First-principles data

formula	space group	case	method	remark	result
Y3ZrRh4	P4/mmm	Sr substituting for Y (14-fold site), 1 in 12	HSE06	-	energy of substitution 1.61 eV
CsVSSe2	P-1, triclinic	(010) face, film thickness 19.7 Å	r2SCAN	-	EA 2.91 eV
L21 NbCo2Al	-	Sc_Nb defect, 1/8 substitution	r2SCAN	-	energy of substitution -0.04 eV
Ge2BiGaTe5	R3m	-	r²SCAN+rVV10	-	unit-cell parameter a 4.171 Å; unit-cell edge length c 52.33 Å
B2NP	R3m	(11-20) surface, 5.8 Å film	HSE06	-	ionisation energy 5.63 eV
Ca3AuSn3Ge2	P-62m, hexagonal	-	HISS	-	theoretical energy gap 0.00 eV
ScRhNi2B	P4/mmm, tetragonal	V_B[0] defect, 30-atom host supercell	HSE12	-	average DOS within approximately ±0.4 eV of the Fermi level 0.289 states/eV per atom
Heusler TiCo2Al	Fm-3m	(110) surface, 4.1 Å film	PBEsol+SOC	-	theoretical energy gap 0.00 eV
RbNbCl6	R-3m, rhombohedral	(11-20) face, film thickness 14.4 Å	HSE06	-	ionisation energy 8.30 eV
Ni3Cu	Imm2, orthorhombic	-	r2SCAN	-	magnetic moment 0.46 μB per atom
Sc4GaAl3N8	Cm, monoclinic	Ga_i[0] defect, 32-atom cell, μi = μi(pure element)	HSE06	doubtful: it includes the strain energy of another functional's geometry	defect formation enthalpy ΔHf 6.24 eV
CdSnZnO3	P2_1/m, monoclinic	(010) face, film thickness 8.8 Å	HSE06	-	EA 3.85 eV
Ru4Ir4Co	I4/mmm, tetragonal	(110) face, film thickness 11.3 Å	r2SCAN	-	average DOS within approximately ±0.2 eV of the Fermi level 1.177 states/eV per atom
Cs2PbBr4	C2/m, monoclinic	(100) face, film thickness 6.2 Å	HSE06	-	theoretical energy gap 3.94 eV
HfAgZn	-	(11-20) film, about 9 Å thick, with Au for the outermost Ag	r2SCAN	-	work function φ 4.66 eV
Hf2As	P31m, trigonal	Sb_As defect (site 1 of 2), 1/9 substitution	MACE-MPA-0 (machine-learned potential)	-	energy of substitution 1.76 eV